First-principles data

LAK run on diamond cubic Si (Fd-3m), (311) surface, 6.6 Å film, hydrogen-capped finished: calculated direct gap Eg,dir = 2.482 eV; vs expt.: bulk Si (diamond, Fd-3m): smallest direct gap = 3.4 eV (approximate)
HISS run on LiScSi2O6 (C2/c) finished: calculated direct gap Eg,dir = 8.289 eV
r2SCAN run on Ag2F8PdSn (P-1) finished: calculated direct gap Eg,dir = 1.246 eV
HSE12 run on Tl2ZrBr6 (C2/m), (001) surface, 12.2 Å film finished: calculated direct gap Eg,dir = 4.109 eV
HSE06 run on LaNiS3Sc (P21/m), (010) face, 9.3 Å slab finished: calculated direct gap Eg,dir = 0.248 eV
HSE06 run on Cd3S2Te (Imm2), (100) face, 8.5 Å slab finished: calculated direct gap Eg,dir = 2.467 eV
HSE06 run on GaIn4P4Sb (Imm2), (010) face, 4.2 Å slab finished: calculated direct gap Eg,dir = 1.249 eV
HSEsol+SOC run on Sr2HgGe (Fm-3m), (110) surface, 5.5 Å film finished: calculated direct gap Eg,dir = 0.474 eV